Calculated properties

InNi₂AgSb in P3m1
functional: hybrid DFT (HSE06)
DOS within ~0.2 eV of EF: 0.282 states/eV per atom

TiAl3-type Pd3In in I4/mmm, +1.5% uniaxial strain along [110]
functional: PET-OMat-S (machine-learned potential)
remark: without LO-TO splitting
ω_max(Γ): 189 cm⁻¹

WSeTe in Pm
functional: rVV10
volume per atom: 24.4 Å^3/atom

Pb₂Li₂S₃ in C2/m
functional: PET-OMAD-S (machine-learned potential)
G_VRH: 17.18 GPa
VRH Young's modulus: 42.66 GPa
VRH Poisson's ratio: 0.241
aggregate compressional wave velocity VP: 3.010 km s⁻¹
shear sound speed (polycrystalline): 1.757 km s⁻¹
θD from elastic constants: 206.0 K

CaNi3Al2 in P6/mmm, at 8 GPa
functional: vdW-DF3-opt1
remark: doubtful
DOS within ~0.2 eV of EF: 0.377 states/eV per atom

V₄Se₄BrCl₃ in Cm
functional: DFT (LDA)
maximum local spin moment: 2.302 Bohr magnetons

MoW₂Ta₂ in I4mm, +1% uniaxial strain along [100]
functional: PBEsol+DMFT
largest persistent d-electron local moment in the paramagnet: 0.036 Bohr magnetons
largest unscreened (instantaneous) d-shell local moment: 1.720 Bohr magnetons
quasi-particle mass in units of the bare band mass: 1.016

PrSeF in P4/nmm
functional: SevenNet-l3i5 (machine-learned potential)
volume per atom: 20.2 Å^3/atom